Simulation summary

Q: What does DD-RSH-CAM give for Mn on C's site in 3C-SiC (F-43m) (remark: this method missed its lab check on levels)?
A: The emission FWHM at 300 K for hole capture in charge state +1 is 0.42 eV.

Task: estimate the transition-state theory on optB88-vdW//r2SCAN+rVV10 result for tetrakis(tert-butoxo)hafnium adsorbed on a full inhibitor layer of acetylacetone (enol) (bound by Hacac → C5H7O2* + ½ H2; 2.7 per nm²), less one molecule per cell, on bare Cu(111) (1.48 nm² cell) (remark: not checked against measurements; the inhibitors move aside, over an unknown barrier; with estimated vibrations).
Answer: Arrhenius activation energy for molecular desorption (250 °C) 1.24 eV, common logarithm of k_des in s⁻¹ for the molecularly adsorbed species leaving intact at 150 °C 6.1, common logarithm of k_des in s⁻¹ for the molecularly adsorbed species leaving intact at 250 °C 8.9 and common logarithm of k_des in s⁻¹ for the molecularly adsorbed species leaving intact at 350 °C 10.8

Task: estimate the transition-state theory on rev-vdW-DF2//r2SCAN+rVV10 result for pyrrole adsorbed on bare TiN(100) (1.16 nm² cell) (remark: not checked against measurements).
Answer: Arrhenius activation energy for molecular desorption (250 °C) 0.56 eV, common logarithm of k_des in s⁻¹ for the molecularly adsorbed species leaving intact at 150 °C 9.4, common logarithm of k_des in s⁻¹ for the molecularly adsorbed species leaving intact at 250 °C 10.7, common logarithm of k_des in s⁻¹ for the molecularly adsorbed species leaving intact at 350 °C 11.6 and common logarithm of k_des in s⁻¹ for the molecularly adsorbed species leaving intact at 450 °C 12.2

Q: What does r2SCAN+rVV10 give for the reaction N-H* + N-SiHCl2* → (N)2SiHCl* + HCl (later ligand exchange; following N-H* + SiHCl3 → N-SiHCl2* + HCl; the grafted Si is bonded to one NH of the surface) on β-Si3N4(0001) bearing 6.0 NH2 groups and 6.0 NH groups per nm² (periodic surface cell, 1.50 nm²) (remark: this method missed its lab check on barriers; a higher saddle may lie on the way; the saddle covers only a later part of the step)?
A: The E_act is 1.27 eV, the reverse reaction barrier relative to the adsorbed product state is 0.31 eV and the Ea,overall incl. desorption (largest energy increase from any state to a later one) is 1.88 eV.

Q: What does r2SCAN on r2SCAN+rVV10 geometries give for a surface Ru atom (bonded to H and 9 Ru, and to C of the adsorbate; 1.2 Å below the adsorbate-free surface's top heavy atom) beside intact adsorbed RuCp2 on Ru(0001) surface with a 1/4 ML p(2×2) oxygen adlayer in hcp hollow sites (at a coverage of 0.99/nm²)?
A: The atoms-in-molecules (AIM) charge on Ru in the ground state is 0.05 e and the Bader charge on core-ionised Ru, counting the hole's positive charge is -0.24 e.

Task: estimate the PBE0-D3(BJ) result for gaseous NiO.
Answer: energy of the broken-symmetry singlet relative to the triplet 40.7 kJ/mol

Task: estimate the PBEsol + Boltzmann transport with a constant mean free path result for Ca5Hg3 (I4/mcm) (geometry optimized at the r²SCAN level) (remark: the same calculation in r2SCAN missed its lab check).
Answer: 295 K ordinary Hall coeff. (low field, B along a, − for electrons, + for holes) -1.19 ×10⁻¹⁰ m³/C, weak-field ordinary Hall constant at 295 K for a c-axis field (positive if hole-like) -1.68 ×10⁻¹⁰ m³/C and ordinary Hall coefficient R0 in the weak-field limit at 295 K, averaged over directions (negative for electron-like carriers) -1.35 ×10⁻¹⁰ m³/C

Q: What does r2SCAN on HSE06 geometries give for Si-site P in Si2N2O (Cmc2_1) (charge 0, spin 1/2, about C1 symmetry, nucleus: O with 2 Si at 1.61 Å, 3.82 Å from the atom with the most spin) (remark: this charge is never the stable one)?
A: The ¹⁷O quadrupolar coupling constant CQ is -4.96 MHz and the Voronoi atomic spin population ρ is 0.007 electrons.

Task: estimate the rev-vdW-DF2 result for SiClN(CH3)2 adspecies on the Si termination of Mo5Si3(110).
Answer: net charge of the adsorbed species by Bader analysis -0.10 e, work function shift on adsorption at 1 adsorbate per 1.01 nm² -0.32 eV and wavenumber of the stiffest harmonic adsorbate mode 3044 1/cm

Q: What does r2SCAN on r2SCAN+rVV10 geometries give for reacted ClF3 (split into Cl (on Si) and 3 × F (on Si)) on bare Si(100), with buckled dimers (p(2×2)) (coverage 0.85 per nm²) (remark: other products may be lower)?
A: The ΔE_vac relative to the adsorbate-free surface is 0.56 eV.

Task: estimate the ωB97X-D3(BJ) result for the reactant complex of the gas-phase reaction HfCpCl3 + Si(OH)(NH2)3 → Hf(OSi(NH2)3)Cl3 + CpH (singlet; second reactant: a molecular model of a silanol on nitride; surface modeled: silicon nitride).
Answer: H–C distance (bond formed in the reaction) 2.98 Å and hydrogen-carbon bond order from Mayer analysis for the bond that the reaction forms 0.00

Task: estimate the r2SCAN + Boltzmann transport with electron-phonon scattering result for HgIn (R-3m) (remark: this method missed its lab check).
Answer: electrical resistivity due to phonon scattering at 295 K, current along a 17.0 micro-ohm cm, ρph along the c axis at 295 K 13.9 micro-ohm cm, resistivity due to phonon scattering at T = 295 K (1/σ_avg, with σ averaged over directions) 15.8 micro-ohm cm and carrier mean free path of the electrons at 295 K, as the ρλ product over the electron-phonon resistivity 5.28 nm

Q: What does HSE06-D3(BJ)//r2SCAN+rVV10 give for the reaction Ni(py)* + 2 Cl* → NiCl2(py)(g) (py = pyridine) at the added Ni atom (originally bonded to 4 Cl) on NiCl2(10-14) with an extra NiCl2 formula unit (1.44 nm^2 surface supercell) (remark: not checked against measurements)?
A: The E_des of the etch product is 2.06 eV.

Q: What does rev-vdW-DF2 give for a layer of atomic H on the Si-terminated tetragonal MoSi2(112) surface (9.7 H atoms/nm²) (remark: this method missed its lab check on pure metals)?
A: The mean adsorption energy per H atom (H taken from gaseous ½ H2, negative if exothermic) is -0.36 eV.

Task: estimate the r2SCAN+rVV10 result for the reaction B-O + H2O → B-OH + H-O of one molecule with one B-O bond in borophosphosilicate glass with three B and two P to 14 Si (modelled as Si28B6P4O75) (at one 1.37 Å bond picked for a low transition state, with the attacked B bonded to 3 O, and the leaving O to 1 B and 1 Si at an angle of 123° to the bond, in the product) (remark: the glass is a bond-switching model; other bonds change too).
Answer: distance between the attacked B and the leaving O 3.12 Å, B···O separation of the attacked centre and the guest molecule's O 1.39 Å, O(molecule)–H(transferred) distance 1.53 Å and distance d(O–H) between the leaving and transferred atoms 1.01 Å

Q: What does DD-PBE0 give for interstitial O in amorphous In-Ga oxide (In:Ga = 2:1) (at a site where it rests at charge 0 as a peroxide ion, with O bonded to Ga at 2.07 Å, In at 2.31 Å, In at 2.55 Å, and O bonded to In at 2.14 Å, In at 2.19 Å) (remark: a learned potential made the glass; not checked against measurements, and a related check on crystals missed; one site in one model)?
A: The charge-state transition level (-2/0) under the CBM is 1.02 eV and the charge-state transition level (-2/0) referenced to the VBM is 2.20 eV.

Q: What does PBEsol ΔSCF on r2SCAN+rVV10 geometries give for an O atom (in Cl2MoO; bonded to Mo) of the adsorbed product of the step O-H* + O-MoOCl3* → (O)2MoOCl2* + HCl (earlier: MoOCl4 binds at O-H and loses Cl as HCl) on amorphous SiO2 surface with OH at an areal density of 4.1 nm⁻² (at a coverage of 0.69/nm²) (remark: not checked against measurements; one small patch, and a learned potential made the glass; the surface is metastable, as it has a lower form; the product may have lower forms)?
A: The O 1s XPS chemical shift referenced to the O atom bonded to Mo in the free MoOCl4 molecule is -1.02 eV.

Q: What does r2SCAN on r2SCAN+rVV10 geometries give for intact adsorbed dicobalt hexacarbonyl tert-butylacetylene on clean Rh(111) (at a coverage of 1.01/nm²) (remark: at best metastable, as a reacted form is lower)?
A: The electron work function (EWF) with adsorbate is 4.57 eV.

Task: estimate the HISS result for Cu at an interstitial site in monoclinic HfO2 (spin state with total moment 1 μB for defect charge 0 and 0 μB for defect charge -1) (remark: one charge is never the lowest (negative U)).
Answer: mass-weighted displacement ΔQ between charge states 0 and -1 2.60 amu^½ Å and largest atom displacement on changing charge state, 0/-1 0.14 Å

Q: What does DD-r2SCAN give for W on Al's site in alpha-Al2O3 (R-3c) (in its lowest form at each charge) (remark: the supercell may bias an open shell's anisotropy; not checked against measurements)?
A: The strain derivative of the defect formation energy, dE_f/dε, for biaxial tension in the (001) plane, q = +1, EF at the VBM is -156 meV/%, the minimum ∂E_form/∂ε over orientations, uniaxial tension along [100] with lateral relaxation, charge state +1, Fermi level at Ev is -66 meV/% and the max ∂E_form/∂ε for [100] uniaxial stress, tension positive, maximum taken over orientations, charge state q = +1, εF = VBM is -49 meV/%.

Q: What does TASK give for Al replacing Ga near the interface of an amorphous Al2O3 layer on amorphous InGaZnO4 (a-InGaZnO4 side of interface 1, d = 2.2 Å) (remark: one site in one model; shallow levels aren't counted; includes a wider rearrangement of the stack)?
A: The stable charge state at the VBM of amorphous InGaZnO4 is 2 e and the most stable charge state when EF lies at the CBM of a-InGaZnO4 is 0.00 e.

Task: estimate the r²SCAN result for GaN (P6_3mc) (WZ, [0001] compression, other σij = 0).
Answer: [2-1-10] lateral strain at a longitudinal compressive strain of 12% 3.4 %, [2-1-10] lateral strain at a longitudinal compressive strain of 12.8% 3.8 %, [2-1-10] lateral strain at a longitudinal compressive strain of 14% 4.3 % and [2-1-10] lateral strain at a longitudinal compressive strain of 16% 5.4 %

Task: estimate the B3LYP-D4/C-PCM result for the aqueous oxidation of the Si-H bond of Si(SiH3)(CH3)(OH)-H (a cluster model of silicon with carbon) by peracetic acid (with 3 extra water molecules treated explicitly, 1 mol L⁻¹ etchant, oxidation via a multistep mechanism) (remark: this method missed its lab check; a lower path may exist).
Answer: Gibbs free energy increase at 25 °C between the two points that define the ωB97M-V barrier 102.5 kJ/mol

Q: What does RPBE//rev-vdW-DF2 give for the reaction CCHCHCHCHCC* + O* → CCHCHCCHCC* + OH* on Mo(110)?
A: The activation energy relative to the separately adsorbed reactants is 1.69 eV.

Q: What does r2SCAN + harmonic transition-state theory give for regular hafnium-oxygen bond near the interface of amorphous HfO2 on amorphous SiO2 (2.1 Å into the amorphous HfO2 from interface 1, total charge 0, reaction: among the atoms of Hf-O + NH3, a step that breaks Hf-O, Hf-O, Hf-O, Hf-O, Hf-O, Hf-O, Hf-O and N-H and forms Hf-O, Hf-N, Hf-O and O-H) (remark: one path at one site in one model; a more direct path may be much lower; an end point may not be fully relaxed; more than one step, with one saddle converged; only H's modes are counted, with one too many at the saddle; no tunnelling; not checked against measurements)?
A: The forward H/D kinetic isotope effect at 125 °C is 1.2 and the forward H/D kinetic isotope effect at 400 °C is 1.1.

Q: What does RPBE on rescaled r2SCAN geometries give for S trapped at a vacancy of Si in TiSi2 (Fddd) (S next to 5 Ti and 7 Si, including the vacancy's formation, S taken from H2S with release of H2, removed Si referred to the pure element) (remark: not checked against measurements)?
A: The dissolution energy neglecting zero-point vibrations is 0.36 eV and the dissolution energy with r2SCAN zero-point correction is 0.27 eV.

Task: estimate the ωB97M-V//ωB97X-D3(BJ) result for the gas-phase dissociation Cu(OEt) → Cu + OEt (remark: not checked against measurements; a structure keeps a stray imaginary mode).
Answer: bond dissociation energy at 0 K 2.48 eV

Q: What does rev-vdW-DF2 give for TiBr adspecies on the Al termination of Al3Ti(110) (remark: the program warned about an electronic state)?
A: The d_min(Ti–Al), adsorbate Ti to surface Al is 2.63 Å and the titanium–bromine bond length in the adsorbate is 2.37 Å.

Task: estimate the r2SCAN+rVV10 result for the reaction Zr* + F* + HCl(g) → ZrCl* + HF(g) at a top Zr atom (originally bonded to 6 F) on non-crystalline ZrF4 (1.39 nm^2 surface supercell) (remark: not checked against measurements; one site of one small amorphous model).
Answer: ΔE_rxn for the ligand-uptake step 0.26 eV

Task: estimate the ωB97M-V/SMD//B3LYP-D4 result for the oxidation of the Ge–S bond in the GeS2 cluster model GeH2(OH)-SGeH3 by H2O2 in aqueous solution (with 3 extra water molecules treated explicitly, 1 mol L⁻¹ etchant, oxidation via a multistep mechanism) (remark: this method missed its lab check).
Answer: ΔE_elec of the product complex vs. separated reactants -216.1 kJ/mol

Q: What does RPBE on rescaled r2SCAN geometries give for a freestanding (110) thin film (t = 0.75 nm) of CoSi2 (Fm-3m) (slab of 4 atomic layers, ordered Cl adlayer (5 atoms/nm²) on the top surface) (remark: not checked against measurements)?
A: The adsorption energy per Cl atom relative to ½ Cl2 (negative = bound, no ZPE) is -1.53 eV.

Task: estimate the RPBE//r2SCAN+rVV10 result for the reaction BCl3 → BCl2* + Cl* (dissociative adsorption) on bare Ir(111) (1.02 nm² cell) (remark: not checked against measurements).
Answer: ΔE_ads before reaction (negative if bound) 0.21 eV, energy of the product relative to the separated reactants -0.02 eV and ΔE_rxn from the separated reactants to the product, at the most favourable site found -0.13 eV